Calculated properties

orthorhombic Sc2InN (scandium indium nitride) (space group Cmcm) | PET-OMAD-S (machine-learned potential) | cell volume per atom: 16.4 A^3/atom
orthorhombic Fr4HfTe4 (francium hafnium telluride) (space group Fmm2) | PET-MAD-S 1.6 (machine-learned potential) | cell volume per atom: 52.9 A^3/atom
tetragonal IrNi2 intermetallic (space group I4/mmm) | PBEsol | cell volume per atom: 11.7 A^3/atom
triclinic Y2Mg3Si2 (yttrium magnesium silicide) (space group P-1) | SevenNet-l3i5 (machine-learned potential) | cell volume per atom: 22.1 A^3/atom
Ni7Al (space group I4/mmm) | PET-OMat-S (machine-learned potential) | cell volume per atom: 11.0 A^3/atom
monoclinic TaCrMo4 intermetallic (space group P2/m) | r2SCAN | cell volume per atom: 15.3 A^3/atom
cubic La3SmN4 (lanthanum samarium nitride) (space group Pm-3m) | HSE06 (remark: doubtful: the run may have ended in a false, metastable or unconverged electronic or spin state) | cell volume per atom: 17.9 A^3/atom
orthorhombic Pd6NiAl2 intermetallic (space group Fmmm) | PBEsol | cell volume per atom: 13.8 A^3/atom
monoclinic SrMg5Te5Se (space group Cm) | PBEsol | cell volume per atom: 26.5 A^3/atom
monoclinic Sr4O3F2 (space group C2/m) | SevenNet-l3i5+D3(BJ) (machine-learned potential) | cell volume per atom: 19.0 A^3/atom
rhombohedral La2YB6 (lanthanum yttrium boride) (space group R-3m) | r2SCAN | cell volume per atom: 13.4 A^3/atom
orthorhombic Hf3Pd2NiGaAl2 (space group Amm2) | PBEsol | cell volume per atom: 16.4 A^3/atom